Simulation summary

Crystal & Symmetry & System & Functional & Remark & Result \\
\hline
a-InGaZnO (In:Ga:Zn = 1:1:4) & - & O atom (bonded to 4 Zn; 3.86 Å from the defect) at interstitial H (charge -1; as a hydroxyl; nearest metals Zn at 2.2 Å, Zn at 2.7 Å, In at 2.7 Å, Zn at 2.7 Å and Zn at 2.8 Å) & DFT-r2SCAN & not checked against measurements; a learned potential made the glass; it may ionize in a larger cell; metals trap two of the electrons, and in HSE06 such forms are almost never as stable as charge +1; without the cell's charged background, about 0.2 eV higher per unit of positive charge; with the core hole its sign may differ & initial-state O 1s core-level binding energy shift relative to the O average in the defect-free film 0.00 eV; initial-state O 1s core-level shift (CLS) from the same atom's binding energy in the pristine structure 0.03 eV \\
native copper oxide modeled as Cu$_2$O(100) with 5.6 bridging OH nm⁻² & - & reaction HfCl4 → HfCl3* + Cl* at a full inhibitor layer of (dimethylamino)trimethylsilane (bound by SiMe3(NMe2) + H* → SiC3H9* + C2H7N; 2.8 per nm²), surface cell area 1.43 nm², p = 10 Pa & transition-state theory on optB88-vdW//r²SCAN+rVV10 & not checked against measurements; with estimated vibrations & Arrhenius E$_a$ of the reaction from the adsorbed state at 250 °C 1.30 eV; log10[k(250 °C)/s⁻¹] for the adsorbed precursor state reacting -1.5; log10 of the reaction probability at 250 °C -14.4 \\
Co dissolved interstitially in amorphous silicon nitride SiN:H with 20% H & - & averaged over cells with only the lowest-energy site of each counted & PBEsol on r²SCAN geometries & not checked against measurements; the glass is a bond-switching model & (+/0) defect level above the top of the valence band 1.36 eV \\
α-beryllium monoxide & - & $\mathrm{As_{i}}$, most stable configuration on the diffusion path & DFT-PBEsol & a rival form or path lies close; not checked against measurements & V$_{rel}$ (q = -1, E$_F$ = VBM) 27.8 Å^3; trace of the relaxation volume tensor for q = -1, E$_F$ at the CBM 20.1 Å^3 \\
zincblende gallium monoarsenide & F-43m, #216 & $\mathrm{V_{Ga}}$-mediated $\mathrm{Si_{Ga}}$ diffusion, path: the lowest for long-range travel, charge -2 & DFT-r2SCAN & - & migration energy ΔE$_m$ 2.45 eV \\
CsCl-type YRh & - & DFT-r2SCAN optimised crystal structure & DFT-HSE06 & - & specific Sharvin conductance, (001) plane 0.481 ×10¹⁵ S/m²; specific Sharvin conductance, (110) plane 0.510 ×10¹⁵ S/m²; specific Sharvin conductance, (111) plane 0.522 ×10¹⁵ S/m² \\
hafnium zirconate (HfZrO$_4$) & Pc, #7 & $\mathrm{Co_{Hf}}$, total spin moment of 4 μB in the +1 charge state and 5 μB in the 0 charge state, with a metastable structure in the +1 charge state & DFT-HSE06 & the same atoms are lower as another defect; may be a broken-symmetry spin state; such values missed their lab check & effective phonon energy ħΩ in charge state +1, along the +1/0 configuration coordinate 26 meV; Franck–Condon energy E$_{FC}$ in final charge state 0, from the ground-state geometry of initial charge state +1 1.23 eV; Huang–Rhys factor in charge state 0, starting from the geometry of charge state +1 35; effective phonon energy ħΩ in charge state 0, along the +1/0 configuration coordinate 30 meV; full width at half maximum of the emission band at 0 K for electron capture at charge +1 0.54 eV \\
β-Si$_3$N$_4$(0001), surface coverage 6.0 NH$_2$ nm⁻² and 6.0 NH nm⁻² & - & reaction N-H* + AlEt3 → N-AlEt2* + C2H6 (first ligand exchange), in-plane supercell area 1.50 nm² & ωB97M-V//r²SCAN+rVV10 & r2SCAN+rVV10 missed its lab check on barriers & E$_a$ (relative to the adsorbed state) 1.34 eV; apparent activation energy (TS relative to the separated reactants) -0.29 eV; reverse activation barrier measured from the adsorbed final state 1.43 eV \\
Ti-substituted Pca2₁ ZrO$_2$, 6.25% of cation sites & - & (111) film with ε$_{xx}$ = ε$_{yy}$ = -1% in the film plane, one Zr$_{30}$Ti$_2$O$_{64}$ SQS supercell, homogeneous reversal, former spacer layers carrying the polarization afterwards and former polar layers acting as spacers & r²SCAN+rVV10 & not checked against measurements & polarization switching barrier 38.7 meV per formula unit; total energy change on polarization reversal with the dopant configuration frozen 0.0 meV per formula unit; ferroelectric polarization P$_s$ along c, half of the total reversal 2P_s 56.2 μC cm⁻²; projection of the spontaneous electric polarisation onto the film normal 33.1 μC cm⁻² \\
monoclinic HfO2 & P21/c & interstitial C, charge +2, atom: C with 2 O at 1.32 to 1.34 Å and 2 Hf at 2.35 to 2.62 Å, part of the defect & r²SCAN ΔSCF & such values missed their lab check; less sure, as charge may have moved towards the hole & C 1s core-level binding energy shift relative to interstitial C in charge state +4 -3.51 eV; core-hole screening contribution to the C 1s binding-energy shift with respect to the carbon interstitial with charge +4 -0.45 eV \\
low-density amorphous structure of InGaZnO$_4$ at 5.24 grams per cubic centimetre & - & O atom (bonded to 2 Ga and 1 Zn; 3.87 Å from the defect) at an O vacancy holding one H (charge -1; as H on metal; the missing O was bonded to 1 Ga and 2 Zn; nearest metals Zn at 1.6 Å, Ga at 1.7 Å, Zn at 2.1 Å, Zn at 2.8 Å and Zn at 3.7 Å) & DFT-r2SCAN & such values missed their lab check; a learned potential made the glass; it may ionize in a larger cell; metals trap two of the electrons, and in HSE06 such forms are almost never as stable as charge +1 & C_Q(¹⁷O) -4.78 MHz; η$_Q$ 0.74 \\
a-InGaZnO (In:Ga:Zn = 2:3:1) & - & 13 O atoms (those within 4 Å of the defect) at an O vacancy holding one H (charge -1; as H on metal; the missing O was bonded to 1 In and 2 Ga; nearest metals Ga at 2.0 Å, In at 2.1 Å, Ga at 2.2 Å, Ga at 2.6 Å and Ga at 3.4 Å) & DFT-r2SCAN & not checked against measurements; a learned potential made the glass; it may ionize in a larger cell; metals trap two of the electrons, and in HSE06 such forms are almost never as stable as charge +1; without the cell's charged background, about 0.2 eV higher per unit of positive charge & mean O 1s ΔBE (initial state, same atoms, defective minus defect-free) 0.01 eV \\